formula; case; theory; remark; result
NH3* + Cl* → NH2* + HCl* on Ir(111) (7.8 Cl/nm² precoverage); in-plane cell area 1.03 nm²; harmonic transition-state theory on optB88-vdW//rev-vdW-DF2; "the same calculation in rev-vdW-DF2 missed its lab check on clean surfaces' barriers; the layer rearranges into a higher form than its reference, and a lower one may exist; the barrier may be too high, as the path starts above the reactants' lowest state; the search may have missed a lower arrangement of the layer"; "log10 of the forward rate constant in s⁻¹ (200 °C, per site at unit coverages) -2.0; log10 of the forward rate constant in s⁻¹ (300 °C, per site at unit coverages) 1.1; log10 of the forward rate constant in s⁻¹ (400 °C, per site at unit coverages) 3.3; log10 of the backward rate constant in s⁻¹ (300 °C, per site at unit coverages) 11.8"
the reaction HCOOH* → CHOH* + O* on Ru(10-15) precovered with 1.2 dmpd per nm²; 1.69 nm² cell, dmpd: 2,4-dimethylpentadienyl; harmonic transition-state theory on optB88-vdW//rev-vdW-DF2; the same calculation in rev-vdW-DF2 missed its lab check on clean surfaces' barriers; "log10 of the forward rate constant in s⁻¹ (200 °C) 4.8; log10 of the forward rate constant in s⁻¹ (300 °C) 6.2; log10 of the forward rate constant in s⁻¹ (400 °C) 7.3; log10 of the backward rate constant in s⁻¹ (300 °C, per site at unit coverages) -0.2"
reaction MoH2(EtCp)2* → MoH(EtCp)2* + H* on Mo(110) precovered with 9.1 H per nm²; in-plane cell area 1.75 nm²; harmonic transition-state theory on RPBE//rev-vdW-DF2; "an adsorbate's ring lies on the surface, and has nearly left its metal; may be too fast, as any rise to the separated fragments isn't counted"; "log10 of the forward rate constant in s⁻¹ (200 °C) 10.2; log10 of the forward rate constant in s⁻¹ (300 °C) 10.7; log10 of the forward rate constant in s⁻¹ (400 °C) 11.0"
reaction Rh(C2H4)2(Cp)* → Rh(cyclo[CCHCHCHCH])(C2H4)2* + H* on Rh(211) precovered with 7.3 CO per nm²; in-plane cell area 1.78 nm²; harmonic transition-state theory on rev-vdW-DF2; "this method missed its lab check on clean surfaces' barriers; an adsorbate's ring lies on the surface, and has nearly left its metal; an adsorbed state may be short-lived; may be too fast, as any rise to the separated fragments isn't counted"; "log10 of the forward rate constant in s⁻¹ (200 °C) 10.1; log10 of the forward rate constant in s⁻¹ (300 °C) 10.7; log10 of the forward rate constant in s⁻¹ (400 °C) 11.1"
IrCl(CO)3* scission to Ir(CO)3* + Cl* on Si-terminated IrSi (011) (axis convention b < a < c) precovered by 19.1 Ir nm⁻²; in-plane cell area 1.57 nm²; harmonic transition-state theory on RPBE//rev-vdW-DF2; "an adsorbed state may be short-lived; it may split as it lands; may be too fast, as any rise to the separated fragments isn't counted"; "log10 of the forward rate constant in s⁻¹ (200 °C) 7.1; log10 of the forward rate constant in s⁻¹ (300 °C) 7.9; log10 of the forward rate constant in s⁻¹ (400 °C) 8.5"
the reaction (EtCp)* → cyclo[C(CHCH3)CHCHCHCH]* + H* on Co/Si-terminated CoSi2(110); -; harmonic transition-state theory on rev-vdW-DF2; this method missed its lab check on barriers; "log10 of the forward rate constant in s⁻¹ (200 °C) 10.9; log10 of the forward rate constant in s⁻¹ (300 °C) 11.0; log10 of the forward rate constant in s⁻¹ (400 °C) 11.0; log10 of the backward rate constant in s⁻¹ (300 °C, per site at unit coverages) 9.8"
reaction AlH(CH3)2* → AlH(CH3)* + CH3* on Al-terminated RuAl(100) precovered with 1.9 tmm per nm²; 1.07 nm² cell, tmm: trimethylenemethane; harmonic transition-state theory on optB88-vdW//rev-vdW-DF2; the same calculation in rev-vdW-DF2 missed its lab check on clean surfaces' barriers; "log10 of the forward rate constant in s⁻¹ (200 °C) 1.8; log10 of the forward rate constant in s⁻¹ (300 °C) 3.7; log10 of the forward rate constant in s⁻¹ (400 °C) 5.1; log10 of the backward rate constant in s⁻¹ (300 °C, per site at unit coverages) 6.8; log10 of the reaction probability per collision from the gas (300 °C, if the layer doesn't block it) 0.0"
ligand loss from adsorbed Al(CH3CH(CH2)CH3)3Cl to adsorbed Al(CH3CH(CH2)CH3)2Cl plus adsorbed CH3CH(CH2)CH3 on D0₂₃ ZrAl3(110) with Al termination; -; harmonic transition-state theory on r²SCAN+rVV10//rev-vdW-DF2; "the same calculation in rev-vdW-DF2 missed its lab check on barriers; the barrier may be too low, as DFT didn't follow the whole path"; "log10 of the forward rate constant in s⁻¹ (200 °C) 9.2; log10 of the forward rate constant in s⁻¹ (300 °C) 10.0; log10 of the forward rate constant in s⁻¹ (400 °C) 10.6; log10 of the backward rate constant in s⁻¹ (300 °C, per site at unit coverages) 4.2"